Crystal & Theory & Remark & Result \\
\hline
amorphous Zr91Ti9 oxide & r²SCAN with HSE06's shift & a learned potential made the glass & calculated Tauc optical gap 4.67 eV; index of refraction (n) for 633 nm light 2.202 \\
amorphous GeAsSeS (atomic ratio Ge:As:Se:S = 20:31:29:20) & r²SCAN+rVV10 & a learned potential made the glass & density 3.993 g/cm³; elastic modulus 19.6 GPa; CN_avg 2.71; average bond length 2.379 Å; formation energy per atom (E$_{form}$) -0.108 eV atom⁻¹ \\
amorphous Ga67Zn19Zr14 oxide & r²SCAN with HSE06's shift & a learned potential made the glass & index of refraction (n) for 633 nm light 1.931 \\
amorphous Zr–Hf–O (22 at.% Zr, 11.3 at.% Hf and 66.7 at.% O) & r²SCAN+rVV10 & a learned potential made the glass & density 6.929 g/cm³; elastic modulus 138 GPa; avg. CN of cations 6.58; average bond length 2.125 Å; formation energy per atom (E$_{form}$) -3.69 eV atom⁻¹ \\
amorphous GeSiTeSe (atomic ratio Ge:Si:Te:Se = 18:14:55.8:12.2) & DFT-HSE06 & a learned potential made the glass & calculated band gap excluding tail states 1.55 eV \\
amorphous Al–Sr–O (26.1 at.% Al, 17.4 at.% Sr and 56.5 at.% O) & r²SCAN+rVV10 & a learned potential made the glass & density 3.636 g/cm³; elastic modulus 89.6 GPa; avg. CN of cations 5.12; average bond length 2.204 Å; formation energy per atom (E$_{form}$) -3.26 eV atom⁻¹ \\
amorphous In51Ga19Al15Sn15 oxide & r²SCAN+rVV10 & a learned potential made the glass & density 5.982 g/cm³; elastic modulus 109 GPa; avg. CN of cations 5.32; average bond length 2.053 Å; formation energy per atom (E$_{form}$) -2.02 eV atom⁻¹ \\
amorphous Hf–Mg–La–O (28.1 at.% Hf, 5.7 at.% Mg, 1.8 at.% La and 64.5 at.% O) & r²SCAN with HSE06's shift & a learned potential made the glass & calculated Tauc optical gap 5.55 eV; index of refraction (n) for 633 nm light 2.041 \\
amorphous Zn45In40Ga15 oxide & DFT-r2SCAN & a learned potential made the glass & static dielectric constant ε$_0$ 13.7 \\
amorphous Sn80Si12W8 oxide & r²SCAN+rVV10 & a learned potential made the glass & density 6.204 g/cm³; elastic modulus 120 GPa; avg. CN of cations 5.62; average bond length 2.012 Å; formation energy per atom (E$_{form}$) -1.90 eV atom⁻¹ \\
amorphous Hf–Al–Zr–O (21.6 at.% Hf, 9.4 at.% Al, 3.8 at.% Zr and 65.1 at.% O) & r²SCAN+rVV10 & a learned potential made the glass & density 7.840 g/cm³; elastic modulus 152 GPa; avg. CN of cations 6.09; average bond length 2.055 Å; formation energy per atom (E$_{form}$) -3.59 eV atom⁻¹ \\
amorphous Al–Ti–Si–O (25.1 at.% Al, 9.8 at.% Ti, 2.6 at.% Si and 62.5 at.% O) & DFT-r2SCAN & a learned potential made the glass & static dielectric constant ε$_0$ 11.7 \\